Calculations on CaPd5 (P6/mmm, #191) with LAK (remark: not checked against measurements) yield a total Fermi surface area, summed over both spins of 30.9 Å⁻², a mean Fermi velocity vF of 4.89 ×10⁵ m/s and a density of states at the Fermi level of 0.889 states/(eV atom).
Calculations on an O atom (bonded to 3 Ga; 2.65 Å from the defect) at an O vacancy holding two H (charge +2; as one H on metal and a hydroxyl; the missing O was bonded to 4 Ga; nearest metals Ga at 1.8 Å, Ga at 2.1 Å, Ga at 2.2 Å, Ga at 2.4 Å and Ga at 3.3 Å) in am-Ga2O3 with LAK on r2SCAN geometries (remark: such values missed their lab check; a learned potential made the glass) yield a C_Q(¹⁷O) of 5.06 MHz.
With HSE06 on r2SCAN geometries, we obtain for an In atom (neighbours O at 2.03, 2.07 and 2.08 Å; nearest metal Ga at 2.93 Å; 1.49 Å from the defect) with the most spin in its sphere at an O vacancy (charge +1; the missing O was bonded to 1 In and 2 Ga; nearest metals In at 1.5 Å, Ga at 1.8 Å, Ga at 3.5 Å, Ga at 3.5 Å and In at 3.5 Å) in a-InGaO (In:Ga = 1:1) (remark: not checked against measurements; a learned potential made the glass; this method's Ga and In couplings were 30 to 70% too small in two measured radicals; the isotropic part lacks core polarization; this form is never the stable one in HSE06) a ¹¹⁵In Fermi contact hyperfine coupling of 2443 MHz, a principal value of A(¹¹⁵In) with the smallest magnitude of 2334 MHz, a principal hyperfine parameter Aii of ¹¹⁵In (second largest in magnitude) of 2341 MHz and a ¹¹⁵In hyperfine coupling tensor principal component (largest in magnitude) of 2652 MHz.
Calculations on the reaction pyrrole → NC4H4* + H* (by N-H scission, opening one of the surface's Si-O bonds) on amorphous SiO2 with a methylated surface, used as a model of SiOCH, having 2.8 Si-CH3 and 1.4 OH per square nanometer (A = 1.45 nm² per cell) with ωB97M-V//r2SCAN+rVV10 (remark: r2SCAN+rVV10 missed its lab check on barriers; one patch of a glass that a learned potential made; the slab may have a lower form) yield an Ea from the adsorbed state of 2.23 eV and an ETS − E(separated reactants) of 1.52 eV.
With r2SCAN+rVV10, we obtain for the reaction SiH2* → SiH* + H* (decomposition of an adsorbed fragment; the group's H moves to a surface Ge atom that is bonded to its site) bridging neighbouring atoms of two dimers in one row (Ge and Ge) on otherwise clean Ge(001)-2×1, strained by +1.5% in its plane (2.64 nm² cell) (remark: not checked against measurements) a best-site reaction energy to the product, among the sites sampled of -0.38 eV.
With r2SCAN+rVV10//rev-vdW-DF2, we obtain for cyclo[CH2CH2CH2CH2CH] adsorbed on N/Ti-terminated TiN(100) (remark: the same calculation in rev-vdW-DF2 missed its lab check) an energy of formation from CH4(g) and H2(g) of 4.04 eV.
Calculations on the band of the twist of SiH2 bonded to C and Si (mixed with the rock of CH3 bonded to Si; one mode per cell) at the reacting site after the step SiH3CH3(g) → SiH2CH3* + H* (at an adatom and the nearest rest atom (bare Si and bare Si)) on clean Si(111)-2×2 with adatoms (in-plane cell area of 1.5 nm²) with r2SCAN+rVV10 (remark: not checked against measurements; this method's intensities are noisy on Si and Ge, and weak ones by twofold or more; the product may have lower forms) yield a per-cell infrared absorption intensity for light polarized normal to the surface of 0.0 km/mol.
With r2SCAN-D4//ωB97X-D3(BJ), we obtain for the unimolecular gas-phase decomposition of GeCl2(OH)2 to GeCl2(OH) + OH (remark: not checked against measurements) a ΔE_diss(0 K) of 4.05 eV.
With LAK + Landauer transport, we obtain for Ti substituting for Al at the Σ5 (310)[001] symmetric tilt grain boundary in CsCl-type RuAl (1.18 solute atoms per nm²) (remark: the same calculation in r2SCAN missed its lab check on pure metals' clean boundaries; the solute hardly binds there; the solute's site lies off the boundary plane; may not be converged) a ΔγGB (specific resistance change from the clean GB) of 0.020 fΩ m², a specific resistance (resistance × area) of 2.59 fΩ m², an electron reflection coefficient R (mean) of 77.1 % and a Landauer conductance per unit cross-sectional area of 0.2975 ×10¹⁵ S/m².
With harmonic transition-state theory on rev-vdW-DF2, we obtain for the reaction CH3C(O)O* + O* → CH2C(O)O* + OH* on Ir(111) (remark: this method missed its lab check on barriers) a log₁₀(k1/s⁻¹), forward step, per site with θ = 1 for each adsorbed reactant, T = 200 °C of -5.8, a log₁₀(k1/s⁻¹), forward step, per site with θ = 1 for each adsorbed reactant, T = 300 °C of -2.7, a log₁₀(k1/s⁻¹), forward step, per site with θ = 1 for each adsorbed reactant, T = 400 °C of -0.5 and a log10 of the backward rate constant in site⁻¹ s⁻¹ at 300 °C and unit coverages of 3.9.
Calculations on substitutional P on the In site in zincblende indium arsenide (F-43m, #216) (+2 charge state, 1 × 10²⁰ defects per cm³, excluding phonon scattering by free carriers) with PBEsol (partly with r2SCAN force constants) + T-matrix and Boltzmann transport (remark: the same calculation in r2SCAN missed its lab check on dopants that give free carriers; the defect's scattering is probably a little low; the host's gap nearly or wholly closes in this functional) yield a κph at 300 K for a 20 nm phonon-boundary scattering length of 2.49 W/(m K), a κph at 300 K for a 100 nm phonon-boundary scattering length of 4.79 W/(m K) and a κph at 300 K for a 1000 nm phonon-boundary scattering length of 9.10 W/(m K).
Calculations on gaseous AcOtBu (name: tert-butyl acetate) with ωB97M-V//ωB97X-D3(BJ) (remark: the ion is at best metastable) yield a C-centred 2p character of the orbital holding the additional electron in the fragmented anion of 72 %, a H-centred 1s character of the orbital holding the additional electron in the fragmented anion of 22 % and a r_rms of the excess-electron orbital (fragmented anion) of 1.7 Å.